Simulation summary

the Pd2Ni (001) surface [I4/mmm, tetragonal] (21.8 Å thin film) was studied in HSE06 hybrid DFT, where its magnetization M equals 0.59 μB/atom.

Within DFT (PBEsol), the (110) surface of FeCr2Se4 [C2/m] (10.2 Å film) is found to have a magnetization M of 1.05 μB/atom.

the RhCo2Pt (100) surface [I-4m2, tetragonal] (3.7 Å thin film) was studied in optB88-vdW, where its magnetization M equals 1.32 μB/atom.

Within DFT (PBEsol), the Cs2IrCl4Br2 (100) surface [I4/mmm, tetragonal] (14.8 Å thin film) is found to have a magnetization M of 0.11 μB/atom.

the Fe2Si (10-10) surface [P-62m, hexagonal] (5.6 Å thin film) was studied in r2SCAN meta-GGA, where its magnetization M equals 1.57 μB/atom.

Within DFT (PBEsol), the TbPdIn (10-10) surface [P-62m, hexagonal] (6.6 Å thin film) is found to have a magnetization M of 1.97 μB/atom.

Within r2SCAN meta-GGA, a (010) surface slab of Co2Ni3As2 (ca. 11 Å thick, in the ordered crystal's own setting, outermost Co sites occupied by Fe) is found to have a magnetization M of 0.60 μB/atom.

Within rVV10+U, the Cs2UBr6 (111) surface [Fm-3m, cubic] (6.4 Å thin film) is found to have a magnetization M of 0.22 μB/atom.

Co2Pd3Ni4 [C2/m] was studied in DFT (PBEsol), where its magnetization M equals 0.82 μB/atom.

Within BLYP+U, Mn2SeSO8 [Amm2, orthorhombic] is found to have a magnetization M of 0.83 μB/atom.

Within DFT-LDA, RbNiInCl6 [P312] is found to have a magnetization M of 0.22 μB/atom.

Within optB88-vdW, the FePt5Zn4 (101) surface [P4/mmm, tetragonal] (11.1 Å thin film) is found to have a magnetization M of 0.36 μB/atom.